DFT results

Formula	Space group	Functional	Formation enthalpy [eV/atom]
La2Cu2GeSn	No. 187	PBEsol	-0.62